{"formula": "4H-silicon carbide", "sg": "P63mc", "case": "O–O defect pair (OC–OC), 4H, charge state +1, S = 1/2, hh configuration on the C sublattice, approx. C1 symmetry", "xc": "PBEsol on HSE06 geometries", "remark": "this charge is never the stable one", "total net spin on carbon atoms [electrons]": 0.26, "total net spin on oxygen atoms [electrons]": 0.08, "total net spin on silicon atoms [electrons]": 0.67}